r²SCAN+rVV10 run on CH3CH2SH on clean Nb(110), coverage 0.81 per nm², intact (remark: at best metastable, as a reacted form is lower in r2SCAN+rVV10) finished: shortest S-Nb bond length between adsorbate and surface = 2.52 angstrom, largest change in sulfur-carbon bond length on adsorption = 0.027 angstrom, largest change in sulfur-hydrogen bond length on adsorption = 0.021 angstrom
DFT-r2SCAN run on Co at the coincidence interface of Ir(111) with bcc Ta(110), one solute atom per 0.77 nm², matched at 6:5 surface cells, rotated by 19.5°, Ta strained by 0.8% and -1.3% (remark: not checked against measurements; an idealized interface, with no sites tried inside the Ta; the conductor would break within itself first) finished: solute segregation energy to the free Ir fracture surface relative to a substitutional site in bulk Ir (negative if bound) = -0.27 eV
rev-vdW-DF2 run on hydroxyl-terminated α-Al₂O₃(0001) (15.3 μ-OH/nm²), band of the O-H stretch of hydrogen-bonded OH bonded to two Al (2 modes per cell) at the reacting site before the step O-H* + Ru(EtCp)2 → O-Ru(EtCp)* + EtCpH, 1.4 nm² cell (remark: not checked against measurements) finished: out-of-plane IR intensity per cell = 0.4 km/mol
r²SCAN+rVV10 run on H-covered Si(001)-2×1, band of the antisymmetric stretch of H bonded to Ge and Si (one mode per cell) at the reacting site after the step H* + H* → H2(g) (with both atoms from the first of two neighbouring top atoms that aren't dimerised (SiH-H and GeH-H); each site atom also has an outer H), 2.4 nm² cell (remark: not checked against measurements; the product may have lower forms) finished: out-of-plane IR intensity per cell = 8.8 km/mol
r²SCAN on HSE06 geometries run on germanium, carbon in an interstitial position (Cᵢ), at the measured lattice, charge +1, spin 1/2, about C2v symmetry, nucleus: Ge with 4 Ge at 2.43 to 2.45 Å, 5.54 Å from the atom with the most spin, mean of 4 alike (remark: the isotropic part lacks core polarization) finished: a_iso(⁷³Ge) = -3.66 MHz, ⁷³Ge anisotropic hf coupling A_aniso (A∥ = A_iso + 2A_aniso) = -0.63 MHz
r²SCAN ΔSCF on r²SCAN+rVV10 geometries run on bare, unpassivated (110) InP, O atom (bonded to H and C) of intact adsorbed HCOOH, coverage 0.68 per nm² (remark: its lab check passed, but had no case like this; less sure, as electrons probably drifted into a level that the hole pulls down) finished: O 1s binding energy (referenced to the vacuum level of the adsorbate-free surface, calibrated to one measured line) = 538.84 eV
PBEsol on HSE06 geometries run on rutile tin(IV) oxide [P4₂/mnm, tetragonal], carbon atom occupying an oxygen lattice site (C_O), charge +3, spin 1/2, about C1 symmetry (remark: this charge is never the stable one; a lower, rearranged state exists) finished: total carbon spin population = 0.41 electrons, total oxygen spin population = 0.44 electrons, total tin spin population = 0.15 electrons
HSE06 on r²SCAN geometries run on amorphous InGaZnO4, O atom (bonded to 1 Ga and 3 Zn; 2.78 Å from the defect) at an O vacancy with one H 3.4 Å away (charge -1; as H on metal; the missing O was bonded to 3 In and 1 Ga; the metals nearest to the vacant site are Ga at 1.5 Å, Zn at 1.9 Å, Ga at 2.2 Å, Zn at 3.2 Å and Ga at 3.3 Å) (remark: such values missed their lab check; a learned potential made the glass; metals trap two of the electrons, and in HSE06 such forms are almost never as stable as charge +1) finished: nuclear quadrupole coupling constant C_Q of ¹⁷O = -3.37 MHz
DFT-PBEsol run on α-cristobalite SiO2(101) with 4.9 single silanols per nm², band of the symmetric Mo-Cl stretch of Cl bonded to Mo (one mode per cell) at the reacting site before the step O-MoCl4* + AlMe3 → O-MoMeCl3* + AlMe2Cl (earlier: MoCl5 binds at O-H and loses Cl as HCl), 1.6 nm² cell finished: avg. bond length (stretching bonds) = 2.244 angstrom
rev-vdW-DF2 run on the reaction N2H4* → NH2NH* + H* on Mo(321) precovered with 9.0 CO per nm², 1.11 nm² cell (remark: this method missed its lab check on clean surfaces' barriers; the layer has a lower arrangement that the search missed; counts from the reactant's rearranged layer; the search may have missed a lower arrangement of the layer) finished: change in apparent activation energy relative to the clean surface, both measured from the gas phase = 0.12 eV
DFT-r2SCAN run on amorphous In-Ga oxide (In:Ga = 1:1), O atom (neighbours Ga at 1.85 Å (which has 4 O), Ga at 1.89 Å (4 O), In at 2.15 Å (3 O); 3.87 Å from the defect) at an O vacancy holding one H (charge 0; as H on metal; the missing O was bonded to 3 In and 1 Ga; nearest metals Ga at 2.1 Å, In at 2.5 Å, In at 2.7 Å, In at 3.2 Å and In at 3.2 Å) (remark: a learned potential made the glass; this form is never the stable one in HSE06) finished: site-projected s spin magnetisation (PAW sphere) = 0.006 electrons, p spin population ρ_p inside the atom's PAW sphere = 0.048 electrons
PBEsol on r²SCAN geometries run on zirconium(IV) carbide [Fm3̄m, cubic], rhodium atom occupying a carbon lattice site (Rh_C), rich limits set by the pure elements or spontaneous vacancies, ignoring other compounds (remark: not checked against measurements) finished: Rh impurity formation energy in the Zr-rich limit, referenced to bulk Rh = 3.46 eV, Rh impurity formation energy in the C-rich limit, referenced to bulk Rh = 4.42 eV
G0W0@ωB97X-D3(BJ)//ωB97X-D3(BJ) run on gaseous GeCl2(OMe2), name: dichloro(dimethyl ether)germanium (remark: not checked against measurements) finished: IE of occupied level 15, numbered from the top with degenerate levels merged = 22.5 eV, IE of occupied level 16, numbered from the top with degenerate levels merged = 23.8 eV, IE of occupied level 17, numbered from the top with degenerate levels merged = 24.5 eV, IE of occupied level 18, numbered from the top with degenerate levels merged = 24.6 eV, IE of occupied level 19, numbered from the top with degenerate levels merged = 33.4 eV
DD-PBE0 on HSE06 geometries run on m-hafnium(IV) oxide, lead atom occupying a hafnium lattice site (Pb_Hf), charge -1, spin 1/2, about C1 symmetry, nucleus: Pb with 7 O at 2.16 to 2.46 Å, part of the defect and with the most spin (remark: this charge is never the stable one; the isotropic part lacks core polarization) finished: isotropic hyperfine splitting constant of ²⁰⁷Pb = 43172 MHz, b for ²⁰⁷Pb (A∥ = a + 2b) = 25.8 MHz
DFT-PBEsol run on Pd at the Mo(110)/TiN(111) coincidence interface with N-terminated TiN, one solute atom per 0.98 nm², matched at 14:13 surface cells, rotated by 0.8°, TiN strained by 0.2% and -2.7% (remark: not checked against measurements; an idealized interface, with no sites tried inside the TiN) finished: energy change on moving the solute from a substitutional site in bulk Mo to the most stable segregation site = -0.79 eV
rev-vdW-DF2 run on pristine (111) facet of Pt, ordered monolayer of the sulfonic acid C8H18O3S (R-SO3H → RSO3* + ½ H2, R = octyl), 3.75 molecules per nm², 1 per cell (remark: this kind of calculation missed its lab check) finished: monolayer thickness (top atom of the uncoated surface to top atom of the molecules, excluding H) = 10.2 angstrom